{"formula": "Mg3Al2N4", "sg": "C2/c", "xc": "r2SCANh", "calculated least direct gap [eV]": 4.21, "density [g/cm³]": 3.15, "energy above competing phases [meV/atom]": 96, "expt.": "Mg3Al2N4 (hexagonal): density 3.05 g/cm³"}
{"formula": "Zr₃GeO", "sg": "Cmcm", "xc": "linear response in r2SCAN", "electron-phonon coupling λ": 0.35}
{"formula": "moganite (SiO₂)", "case": "(20-1) surface plane", "xc": "r2SCAN meta-GGA", "ionization potential [eV]": 8.44, "expt.": "SiO2 (amorphous): ionisation energy 9.4 eV"}
{"formula": "Lu₂Ba₃O₆ (102)", "sg": "I4/mmm", "xc": "DFT (PBEsol)", "surface energy [J/m2]": 0.75}